Computed values

Calculations on the intermediate in the aqueous cleavage of the Si-O bond of SiH(CH3)2-OSiH3 (a cluster model of a silylated oxide or low-k film) by water (helped by H3PO4) (3 further explicit waters, etchant at 1 mol/L, associative path; at this point: adduct) with ωB97M-V/SMD//B3LYP-D4 yield a Wiberg bond index of the Si–O bond to the leaving group of 0.37, an IAO charge on the central Si atom of 1.34 e and an IAO atomic charge on the departing O atom of -0.85 e. Calculations on the fifth transition state in the aqueous cleavage of the Si-O bond of SiF3-OAl(OH)3⁻ (a cluster model of a silicate of Al) by water (3 further explicit waters, in pure water, associative path; at this point: H transfer) with ωB97M-V/SMD//B3LYP-D4 yield a Wiberg bond index of the Si–O bond to the leaving group of 0.41, an IAO charge on the central Si atom of 1.95 e and an IAO atomic charge on the departing O atom of -0.85 e. With ωB97M-V/SMD//B3LYP-D4, we obtain for the third intermediate in the aqueous cleavage of the Si-O bond of SiF3-OGa(OH)2(H2O) (a cluster model of a silicate of Ga) by acid hydrolysis with H3O⁺ (3 further explicit waters, etchant at 1 mol/L, associative path; at this point: adduct) a Wiberg bond index of the Si–O bond to the leaving group of 0.51, an IAO charge on the central Si atom of 2.03 e and an IAO atomic charge on the departing O atom of -0.83 e. With ωB97M-V/SMD//B3LYP-D4, we obtain for the third transition state in the aqueous cleavage of the Si-O bond of SiF3-OZr(OH)3 (a cluster model of a silicate of Zr) by F⁻ (3 further explicit waters, etchant at 1 mol/L, associative path; at this point: Si-O forms and H transfer) a Wiberg bond index of the Si–O bond to the leaving group of 0.62, an IAO charge on the central Si atom of 2.04 e, an IAO atomic charge on the departing O atom of -0.84 e and a Wiberg bond order of the Si–O bond being formed of 0.06. Calculations on the second intermediate in the aqueous cleavage of the Si-O bond of Si(OSiH3)3-OH (a cluster model of SiO2) by water (helped by H2PO4⁻) (3 further explicit waters, etchant at 1 mol/L, associative path; at this point: adduct) with ωB97M-V/SMD//B3LYP-D4 yield a Wiberg bond index of the Si–O bond to the leaving group of 0.65, an IAO charge on the central Si atom of 1.86 e and an IAO atomic charge on the departing O atom of -0.84 e. With ωB97M-V/SMD//B3LYP-D4, we obtain for the first intermediate in the aqueous cleavage of the Si-O bond of Si(OSiH3)3-OH (a cluster model of SiO2) by water (helped by ethylenediamine) (3 further explicit waters, etchant at 1 mol/L, associative path; at this point: adduct) a Wiberg bond index of the Si–O bond to the leaving group of 0.72, an IAO charge on the central Si atom of 1.85 e and an IAO atomic charge on the departing O atom of -0.90 e. With ωB97M-V/SMD//B3LYP-D4, we obtain for the first transition state in the aqueous cleavage of the Si-O bond of Si(CH2CH2CF3)(OH)2-OSiH3 (a cluster model of a low-k film or a silane's monolayer) by HF with H3O⁺ (3 further explicit waters, etchant at 1 mol/L, its parts already together, associative path; at this point: Si-F forms and 3 H transfers) a Wiberg bond index of the Si–O bond to the leaving group of 0.74, an IAO charge on the central Si atom of 1.81 e, an IAO atomic charge on the departing O atom of -1.00 e and a Wiberg bond order of the Si–F bond being formed of 0.21. Calculations on Si(GeH3)3-OH (SiGe cluster model) + H2O at TS1 of aqueous Si-O bond cleavage (3 further explicit waters, in pure water, associative path; at this point: Si-O forms and H transfer) with ωB97M-V/SMD//B3LYP-D4 (remark: the vibrations don't confirm a saddle) yield a Wiberg bond index of the Si–O bond to the leaving group of 0.66, an IAO charge on the central Si atom of 0.87 e, an IAO atomic charge on the departing O atom of -0.86 e and a Wiberg bond order of the Si–O bond being formed of 0.45.